Crystal; Symmetry; System; Method; Electron affinity (EA) [eV]
orthorhombic Al2GaP2As; Imm2, orthorhombic; (010) surface plane, 3.9 Å thick film; DFT-LDA; 3.85
orthorhombic magnesium cadmium selenide MgCdSe2; Pmn21, orthorhombic; (010) surface plane, 8.5 Å thick film; GGA-PBE; 3.96
NaCl-type RbBr; -; (110) surface plane, 7.4 Å thick film; GGA-PBE; 1.82
trigonal indium aluminum nitride InAlN2; P3m1, trigonal; (11-20) surface plane, 8.3 Å thick film; GGA-PBEsol; 4.48